{"compound": "IGZO", "space_group": "P2/m, No. 10", "system": "v_In, ordered-cation cell, In site, coordination number 6 (O), d_avg = 2.19 Å, M = 2 μB (q = -1), M = 1 μB (q = -2)", "method": "hybrid DFT (HSE06)", "remark": "one charge is never the lowest (negative U); from an extrapolated curve; such values missed their lab check", "reorganization energy in charge state -1, from the optimized geometry of charge state -2 [eV]": 1.03, "Huang-Rhys parameter for charge state -1, from the relaxed geometry of charge state -2": 32}